Calculated properties

Compound & Symmetry & Functional & Computed band gap [eV] \\
\hline
Ir6HfMg5 & No. 65 & DFT-r2SCAN & 0.00 \\
PuTlO4 & No. 14 & DFT-HSE06 & 2.93 \\